Computed values

RPBE//rev-vdW-DF2 run on the reaction SiF2I* → SiFI* + F* on Si-terminated hexagonal MoSi2(10-11) finished: activation energy from the adsorbed reactant = 0.28 eV